crystal	space group	theory	calculated band gap [eV]
monoclinic Na2O6PdSe2	C2/m	HSE06	3.48
NiHfF6	Fm-3m	HSE06	6.67
Ba4RhTeI2	P2/m	r²SCAN+rVV10	0.00
monoclinic NaPaS4Tl2	P2/m	HSE06	1.72
FeOF	Pmn21	HSE06	3.90
monoclinic C6H13Cl3CoN2	P21	HSE06	4.70
Na2PbVCl6	R3	HSE06	3.53
Rb2LaHgF8	P-1	HSE06	2.19
tetragonal FeSc3Zn2	P4/mmm	r2SCAN	0.00
orthorhombic BiF6La	Amm2	HSE06	6.57
tetragonal Co3Fe13	P4/mmm	r2SCAN	0.00
triclinic C10H10F2O4S2	P-1	r²SCAN+rVV10	4.17